DFT results

formula  system  method  remark  result
antipolar Pbca Hf₀.₅Zr₀.₅O₂ (211) slab in vacuum (5 cation layers)  indices in the a, b, c = 10.0, 5.2, 5.1 Å setting, Hf/Zr alternating plane by plane, adsorbate-free  one-shot HSE06 on r²SCAN+rVV10 orbitals and geometries  not checked against measurements  surface energy σ (mean of both faces) 1.19 J/m²; E − E(bulk monoclinic P21/c) 390.5 meV per cation; parent bulk phase energy with the monoclinic (P21/c) bulk set to zero 54.8 meV per cation
freestanding rutile-type TiO₂ (P42/mnm) nanosheet with (001) faces and a thickness of 9 cation layers  pristine surface  PBEsol on r²SCAN+rVV10 geometries  not checked against measurements  surface energy σ (mean of both faces) 1.48 J/m²; magnitude of the vacuum-level step across the film 0.00 eV